Calculated properties

Formula; Space group; Functional; Result
CsPtAtO6; No. 149; r²SCAN shifted to the HSE06 gap + spin-orbit coupling; "computed absorption onset relative to the band gap 0.11 eV; threshold energy for direct absorption of 10 per micrometer 2.12 eV; ideal solar cell efficiency for a 0.5 μm thick absorber with direct absorption only 19.7 %"
Cs6InAs3; P21/m; r²SCAN+rVV10 shifted to the HSE06 gap; "computed absorption onset relative to the band gap 0.20 eV; threshold energy for direct absorption of 10 per micrometer 1.93 eV; optical absorption coefficient for vertical transitions at a wavelength of 589 nm 13 per μm; ideal solar cell efficiency for a 0.5 μm thick absorber with direct absorption only 27.8 %"